First-principles data

With DFT (PBEsol), we obtain for YCd3 in Fm-3m (r2SCAN structure) a G/A (ballistic) across (001) of 0.460 ×10¹⁵ S/m², a G/A (ballistic) across (110) of 0.488 ×10¹⁵ S/m² and a G/A (ballistic) across (111) of 0.519 ×10¹⁵ S/m². Calculations on Nb3Se4 in P63/m (r2SCAN structure) with r2SCAN with spin–orbit coupling yield a G/A (ballistic) across (0001) of 0.296 ×10¹⁵ S/m², a G/A (ballistic) across (10-10) of 0.0509 ×10¹⁵ S/m², a G/A (ballistic) across (11-20) of 0.0502 ×10¹⁵ S/m² and a G/A (ballistic) across (10-11) of 0.275 ×10¹⁵ S/m². Calculations on Sc3P2 in Pnma (r2SCAN structure, axes b < a < c) with DFT (PBEsol) yield a G/A (ballistic) across (001) of 0.150 ×10¹⁵ S/m², a G/A (ballistic) across (100) of 0.183 ×10¹⁵ S/m², a G/A (ballistic) across (010) of 0.351 ×10¹⁵ S/m², a G/A (ballistic) across (110) of 0.322 ×10¹⁵ S/m², a G/A (ballistic) across (101) of 0.185 ×10¹⁵ S/m² and a G/A (ballistic) across (011) of 0.342 ×10¹⁵ S/m². With r2SCAN with spin–orbit coupling, we obtain for NiAs-type NiSb (remark: not checked against measurements) a G/A (ballistic) across (0001) of 0.773 ×10¹⁵ S/m², a G/A (ballistic) across (10-10) of 0.747 ×10¹⁵ S/m², a G/A (ballistic) across (11-20) of 0.751 ×10¹⁵ S/m², a G/A (ballistic) across (10-11) of 0.726 ×10¹⁵ S/m² and an orientation-averaged ballistic conductance per unit area of 0.733 ×10¹⁵ S/m². With DFT (PBEsol), we obtain for LiLaGe2 in Pnma (r2SCAN structure, axes b < a < c) a G/A (ballistic) across (001) of 0.149 ×10¹⁵ S/m², a G/A (ballistic) across (100) of 0.159 ×10¹⁵ S/m², a G/A (ballistic) across (010) of 0.258 ×10¹⁵ S/m², a G/A (ballistic) across (110) of 0.243 ×10¹⁵ S/m², a G/A (ballistic) across (101) of 0.156 ×10¹⁵ S/m² and a G/A (ballistic) across (011) of 0.248 ×10¹⁵ S/m². Calculations on Au3Zn in Cmce (r2SCAN structure, axes c < b < a) with r2SCAN meta-GGA yield a G/A (ballistic) across (001) of 0.404 ×10¹⁵ S/m², a G/A (ballistic) across (100) of 0.348 ×10¹⁵ S/m², a G/A (ballistic) across (010) of 0.416 ×10¹⁵ S/m², a G/A (ballistic) across (110) of 0.416 ×10¹⁵ S/m², a G/A (ballistic) across (101) of 0.403 ×10¹⁵ S/m² and a G/A (ballistic) across (011) of 0.422 ×10¹⁵ S/m². With r2SCAN with spin–orbit coupling, we obtain for LuAgSn in P6_3mc (r2SCAN structure) a G/A (ballistic) across (0001) of 0.0827 ×10¹⁵ S/m², a G/A (ballistic) across (10-10) of 0.134 ×10¹⁵ S/m², a G/A (ballistic) across (11-20) of 0.138 ×10¹⁵ S/m² and a G/A (ballistic) across (10-11) of 0.126 ×10¹⁵ S/m². With r2SCAN meta-GGA, we obtain for TlCu2S2 in I4/mmm (r2SCAN structure) a G/A (ballistic) across (001) of 0.181 ×10¹⁵ S/m², a G/A (ballistic) across (100) of 0.422 ×10¹⁵ S/m², a G/A (ballistic) across (110) of 0.407 ×10¹⁵ S/m², a G/A (ballistic) across (101) of 0.410 ×10¹⁵ S/m² and a G/A (ballistic) across (111) of 0.404 ×10¹⁵ S/m². With HSE06 hybrid DFT, we obtain for HfSb in Cmcm (r2SCAN structure, axes a < b < c) a G/A (ballistic) across (001) of 0.271 ×10¹⁵ S/m², a G/A (ballistic) across (100) of 0.282 ×10¹⁵ S/m², a G/A (ballistic) across (010) of 0.240 ×10¹⁵ S/m², a G/A (ballistic) across (110) of 0.274 ×10¹⁵ S/m², a G/A (ballistic) across (101) of 0.279 ×10¹⁵ S/m² and a G/A (ballistic) across (011) of 0.260 ×10¹⁵ S/m². Calculations on YCuAs2 in P4/nmm (r2SCAN structure) with r2SCAN with spin–orbit coupling yield a G/A (ballistic) across (001) of 0.0752 ×10¹⁵ S/m², a G/A (ballistic) across (100) of 0.493 ×10¹⁵ S/m², a G/A (ballistic) across (110) of 0.422 ×10¹⁵ S/m², a G/A (ballistic) across (101) of 0.460 ×10¹⁵ S/m² and a G/A (ballistic) across (111) of 0.407 ×10¹⁵ S/m². Calculations on B19 MoRh in Pmma with RPBE (remark: not checked against measurements; the lattice has imaginary phonons at 295 K in one or more functionals) yield a G/A (ballistic) across (111) of 1.22 ×10¹⁵ S/m² and an orientation-averaged ballistic conductance per unit area of 1.15 ×10¹⁵ S/m². With DFT (PBEsol), we obtain for Ta4AlC3 in P6_3/mmc (r2SCAN structure) a G/A (ballistic) across (0001) of 0.349 ×10¹⁵ S/m², a G/A (ballistic) across (10-10) of 0.440 ×10¹⁵ S/m², a G/A (ballistic) across (11-20) of 0.448 ×10¹⁵ S/m² and a G/A (ballistic) across (10-11) of 0.440 ×10¹⁵ S/m². Calculations on Lu2AlSi2 in Immm (r2SCAN structure, axes a < b < c) with r2SCAN meta-GGA yield a G/A (ballistic) across (111) of 0.524 ×10¹⁵ S/m². With HSE06 hybrid DFT, we obtain for C14 Laves phase ScRe2 (r2SCAN structure) a G/A (ballistic) across (0001) of 0.618 ×10¹⁵ S/m², a G/A (ballistic) across (10-10) of 0.492 ×10¹⁵ S/m², a G/A (ballistic) across (11-20) of 0.500 ×10¹⁵ S/m² and a G/A (ballistic) across (10-11) of 0.551 ×10¹⁵ S/m². With r2SCAN with spin–orbit coupling, we obtain for Al3Ir in P6_3/mmc (r2SCAN structure) a G/A (ballistic) across (0001) of 0.335 ×10¹⁵ S/m², a G/A (ballistic) across (10-10) of 0.229 ×10¹⁵ S/m², a G/A (ballistic) across (11-20) of 0.233 ×10¹⁵ S/m² and a G/A (ballistic) across (10-11) of 0.252 ×10¹⁵ S/m². With HSE06 hybrid DFT, we obtain for Mg4Rh7P6 in Im-3m (r2SCAN structure) a G/A (ballistic) across (001) of 0.220 ×10¹⁵ S/m², a G/A (ballistic) across (110) of 0.240 ×10¹⁵ S/m² and a G/A (ballistic) across (111) of 0.253 ×10¹⁵ S/m².